Calculated properties

| Formula | Space group | Functional | Result |
|---|---|---|---|
| MgFe₂PdO₆ | No. 146 | r2SCAN+U | n-type DOS effective mass 10 m₀; electron effective density of states (Nc) at 300 K 8.3e+20 cm^-3; energy of the next same-spin conduction band above the lowest conduction band 0.03 eV; effective mass of holes 22 m₀; density-of-states mass md* for holes 27 m₀; VB effective density of states at 300 K 3.5e+21 cm^-3 |
| K2USnSe4 | P2/m | r2SCAN+rVV10 | n-type DOS effective mass 5.5 m₀; electron effective density of states (Nc) at 300 K 3.3e+20 cm^-3; energy of the next same-spin conduction band above the lowest conduction band 0.12 eV; effective mass of holes 1.9 m₀; density-of-states mass md* for holes 4.7 m₀; VB effective density of states at 300 K 2.5e+20 cm^-3 |
| C₁₃H₁₄FeO₅ | No. 2 | r2SCAN+rVV10 | n-type DOS effective mass 9.0 m₀; electron effective density of states (Nc) at 300 K 6.8e+20 cm^-3; energy of the next conduction band above the lowest one 0.01 eV; effective mass of holes 16 m₀; density-of-states mass md* for holes 11 m₀; VB effective density of states at 300 K 8.9e+20 cm^-3 |
| CsBe2VCl8 | R-3 | r2SCAN+U+rVV10 | n-type DOS effective mass 3.7 m₀; electron effective density of states (Nc) at 300 K 1.8e+20 cm^-3; energy of the next same-spin conduction band above the lowest conduction band 1.47 eV; energy separation to the opposite-spin conduction band minimum 1.29 eV; effective mass of holes 4.0 m₀; density-of-states mass md* for holes 5.7 m₀ |